Computed values

## AgHf<sub>5</sub> (P4/mmm)
MACE-MPA-0 (machine-learned potential) results
C44: 59.36 GPa
Poisson's ratio from the Hill-averaged bulk and shear moduli: 0.342
longitudinal acoustic velocity (polycrystalline average): 3.588 km s⁻¹
polycrystalline shear wave velocity: 1.760 km s⁻¹
Debye temperature from elastic constants: 211.9 K

## C<sub>2</sub>V<sub>3</sub> (R-3c)
MACE-MPA-0 (machine-learned potential) results
C44: 134.2 GPa
Poisson's ratio from the Hill-averaged bulk and shear moduli: 0.327
longitudinal acoustic velocity (polycrystalline average): 8.912 km s⁻¹
polycrystalline shear wave velocity: 4.516 km s⁻¹
Debye temperature from elastic constants: 694.6 K

## thallium gallium sulfide (I4/mcm)
PET-OMAD-S (machine-learned potential) results
C44: 5.48 GPa
Poisson's ratio from the Hill-averaged bulk and shear moduli: 0.303
longitudinal acoustic velocity (polycrystalline average): 2.853 km s⁻¹
polycrystalline shear wave velocity: 1.517 km s⁻¹
Debye temperature from elastic constants: 173.9 K

## Ca2Rh3Al (R-3m)
PET-OMat-S (machine-learned potential) results
C44: 31.79 GPa
Poisson's ratio from the Hill-averaged bulk and shear moduli: 0.317
longitudinal acoustic velocity (polycrystalline average): 5.061 km s⁻¹
polycrystalline shear wave velocity: 2.621 km s⁻¹
Debye temperature from elastic constants: 332.2 K

## Hf<sub>5</sub>Zn (P-62m)
PET-OMAD-S (machine-learned potential) results
C44: 40.07 GPa
Poisson's ratio from the Hill-averaged bulk and shear moduli: 0.307
longitudinal acoustic velocity (polycrystalline average): 3.462 km s⁻¹
polycrystalline shear wave velocity: 1.828 km s⁻¹
Debye temperature from elastic constants: 222.8 K

## Sc2MoAl3 (R-3m)
PET-OMat-S (machine-learned potential) results
C44: 64.51 GPa
Poisson's ratio from the Hill-averaged bulk and shear moduli: 0.253
longitudinal acoustic velocity (polycrystalline average): 6.684 km s⁻¹
polycrystalline shear wave velocity: 3.844 km s⁻¹
Debye temperature from elastic constants: 482.9 K

## AsGa<sub>5</sub>InSb<sub>5</sub> (P3m1)
PBEsol results
C44: 25.63 GPa
Poisson's ratio from the Hill-averaged bulk and shear moduli: 0.266
Vickers hardness (empirical model): 4.266 GPa
longitudinal acoustic velocity (polycrystalline average): 3.990 km s⁻¹
polycrystalline shear wave velocity: 2.253 km s⁻¹
Debye temperature from elastic constants: 244.2 K

## Cd<sub>2</sub>PbSSe<sub>2</sub> (P3m1)
PBEsol results
C44: 34.66 GPa
Poisson's ratio from the Hill-averaged bulk and shear moduli: 0.313
longitudinal acoustic velocity (polycrystalline average): 3.806 km s⁻¹
polycrystalline shear wave velocity: 1.985 km s⁻¹
Debye temperature from elastic constants: 231.7 K